Calculated properties

r²SCAN predicts that In_Si at the MoSi2(110)/Si(001) interface (0.56×10¹⁴ cm⁻²) (remark: an idealized interface; this method failed its lab check) has an interfacial segregation energy (Si bulk reference) of -1.25 eV, a segregation energy E_seg from the MoSi2 interior of -1.81 eV and an electron Schottky barrier height shift, doped minus undoped of -0.01 eV.